CdZnSnSe4 (I-4), +2% biaxial strain in the (001) plane by PBEsol (remark: doubtful) → average electronic part of the relative permittivity 8.711, static refractive index n(0) averaged over directions 2.951
orthorhombic ordered AlP0.75As0.25 (Pmm2, No. 25) by AK13 → average electronic part of the relative permittivity 6.640, static refractive index n(0) averaged over directions 2.577
monoclinic K2CaPbO4 (P2/m, No. 10) by r2SCAN → average electronic part of the relative permittivity 3.810, static refractive index n(0) averaged over directions 1.952
Sr2AuBiO6 (C2/m), +1.6% biaxial strain in the (010) plane, other dimensions held by r2SCAN+D3(BJ)-ATM → average electronic part of the relative permittivity 4.983, static refractive index n(0) averaged over directions 2.232
CaGeTe2 (Pm) by PBEsol (remark: doubtful) → average electronic part of the relative permittivity 17.19, static refractive index n(0) averaged over directions 4.146
tetragonal ordered Ba0.5Sr0.5SnN2 (I-4, No. 82) by r2SCAN → average electronic part of the relative permittivity 6.058, static refractive index n(0) averaged over directions 2.461
monoclinic La2Hf2O7 (C2/m, No. 12) by r2SCAN → average electronic part of the relative permittivity 3.495, static refractive index n(0) averaged over directions 1.869
B2PAs (P-4m2), at 8 GPa by LDA (remark: doubtful) → average electronic part of the relative permittivity 9.453, static refractive index n(0) averaged over directions 3.075